LAK on r2SCAN geometries predicts that a Ga atom (bonded to 4 O; 3.29 Å from the defect) at an O vacancy holding one H (charge +1; as H on metal; the missing O was bonded to 2 In and 1 Zn; nearest metals Zn at 1.9 Å, In at 2.1 Å, In at 2.3 Å, Ga at 3.2 Å and Ga at 3.3 Å) in amorphous InGaZnO₄ cooled from the melt at 270 K/ps (remark: such values missed their lab check; a learned potential made the glass) has a nuclear quadrupole coupling constant C_Q of ⁷¹Ga of 17.9 MHz.